DFT results

## F-covered amorphous SiO2 (4.1 F atoms/nm²), etch step (*O)SiF3 + CF3(g) → *O• + SiF3(CF3)(g) (CF3• breaking the last Si-O back bond, from the Si side; once the site has reacted with 2 HF), Si site, starting bonds (Å): F 1.56, F 1.57, F 1.57, O 1.60, cell 1.45 nm²
HSE06-D3(BJ)//r2SCAN+rVV10 results
remark: this method missed its lab check on barriers; a lower path may exist; one patch of a glass that a learned potential made; one site of one small amorphous model; semilocal DFT tends to lower or remove radicals' barriers; the surface is metastable, as it has a lower form
forward activation barrier starting from the adsorbed reactant: 3.38 eV
apparent activation barrier relative to the separated reactants: 3.25 eV

## 10-cation-layer free-standing (11-20) slab of hexagonal wurtzite GaN (P63mc), surface loading of 3 H2O for every 29 Å² of each face
r2SCAN+rVV10 results
remark: not checked against measurements
average nearest-neighbour bond length in cation plane 1 counted inwards from the surface (mean of upper and lower faces): 1.881 Å
average nearest-neighbour bond length in cation plane 2 counted inwards from the surface (mean of upper and lower faces): 1.920 Å
average nearest-neighbour bond length in cation plane 3 counted inwards from the surface (mean of upper and lower faces): 1.944 Å
average nearest-neighbour bond length in cation plane 4 counted inwards from the surface (mean of upper and lower faces): 1.949 Å
average nearest-neighbour bond length in cation plane 5 counted inwards from the surface (mean of upper and lower faces): 1.948 Å

## a-InGaO (In:Ga = 2:1), Ga atom (bonded to 4 O at 1.77 to 1.89 Å), defect-free, melt-quenched sample 4
HSE06 on r2SCAN geometries results
remark: such values missed their lab check; a learned potential made the glass
nuclear quadrupole coupling constant C_Q of ⁷¹Ga: 24.6 MHz

## O-terminated TiN(111) (O in all next-layer N positions) with H on one O in three, reaction O-H* + WF6 → O-WF5* + HF (first ligand exchange), periodic surface cell, 0.93 nm²
r2SCAN+rVV10 results
remark: this method missed its lab check on barriers
surface reaction barrier from the adsorbed reactant, E_act: 0.63 eV
relative energy of the transition state (zero = separated reactants): -0.34 eV
reverse activation energy from the adsorbed products: 0.33 eV
effective energy barrier including the desorption step (largest climb from any state to any later state): 0.79 eV